DFT results

formula & space group & system & functional & LDA equilibrium volume [A^3/atom] & LDA formation energy [eV/atom] \\
\hline
tetragonal K$_{2}$BaSiO$_{4}$ & I4/mcm & compare: mixture & LDA & 15.65 & -2.717 \\